According to r2SCAN meta-GGA, SrPd2Sb (Pnma) has an interband ε2 (0.5 eV) of 13, an interband ε2 (0.75 eV) of 16, an interband ε2 (1 eV) of 16, an interband ε2 (1.25 eV) of 15, an interband ε2 (1.5 eV) of 15 and an interband ε2 (2 eV) of 17.
According to r²SCAN+U, Rb2KCrOF5 (Fmm2) has a mean electron effective mass of 10.00 m_e.
At the r²SCAN+SOC level, triclinic C6H14F4N2O2Zr (P-1) shows a valence spin splitting of 0.00 meV, a valence spin splitting coefficient α of 0.00 eV Å, a conduction spin splitting of 0.00 meV and a conduction spin splitting coefficient α of 0.00 eV Å.
At the r2SCAN meta-GGA level, Pd5GaBi (P4/mmm) shows a shear modulus of 48.7 GPa, a Young's modulus of 131 GPa, a Poisson ratio of 0.34, a density of 11.2 g/cm³, a hydrostatic bulk modulus of 140 GPa and a universal anisotropy index of 0.72.